Computed values

| Compound | Space group | Theory | Remark | Result |
|---|---|---|---|---|
| SnS(100) (Pnma)/CaZn$_2$P$_2$(0001) (P-3m1) interface | - | r2SCAN+rVV10 | - | work of separation W$_{sep}$ 0.497 J/m2; shortest nearest-neighbor distance across the interface 2.58 Å; interface dipole barrier -0.631 eV |
| ordered Sn$_{0.125}$Ge$_{0.875}$Te | R3m | r2SCAN+rVV10 | - | bulk modulus B 36 GPa |
| MoTe$_2$(0001) (P6$_3$/mmc)/OsAs$_2$(010) (Pnnm) interface | - | r2SCAN+rVV10 | - | work of separation W$_{sep}$ 0.439 J/m2; shortest nearest-neighbor distance across the interface 3.11 Å; interface dipole barrier -0.459 eV |
| AlAs(110) (F-43m)/MgAl$_2$O$_4$(110) (Fd-3m) interface | - | r2SCAN+rVV10 | - | work of separation W$_{sep}$ 1.59 J/m2; shortest nearest-neighbor distance across the interface 1.81 Å; interface dipole barrier 1.59 eV |
| MnTiO$_3$(0001) (R-3)/GeSb$_2$Te$_4$(0001) (R-3m) interface | - | r2SCAN+rVV10 | - | work of separation W$_{sep}$ 0.659 J/m2; shortest nearest-neighbor distance across the interface 2.81 Å; interface dipole barrier -0.898 eV |
| SrHCl(001) (P4/nmm)/WSe$_2$(0001) (P6$_3$/mmc) interface | - | r2SCAN+rVV10 with HSE06 band edges | - | VBO (film − the substrate) -1.85 eV; CBO (film − the substrate) 1.77 eV |
| Y$_2$BiO$_2$(101) (I4/mmm)/Dy$_2$O$_3$(110) (Ia-3) interface | - | r2SCAN+rVV10 | this method failed a lab check: work of separation | work of separation W$_{sep}$ 1.79 J/m2 |
| CeO$_2$(110) (Fm-3m)/SrTiO$_3$(110) (Pm-3m) interface | - | r2SCAN+rVV10 with HSE06 band edges | - | VBO (film − the substrate) -0.0102 eV; CBO (film − the substrate) 0.132 eV |